Calculated properties

GGA-PBEsol predicts that a Ge_Si center (site 1 of 2) in dipalladium silicide (Pd2Si) (P-62m, hexagonal) (doped with 5.56% germanium) has a cell length a of 6.469 Å, a unit-cell parameter c of 3.456 Å, an average bond length at the dopant site (9 nearest neighbors) of 2.616 Å and a relative change in mean atomic volume of 0.358 %.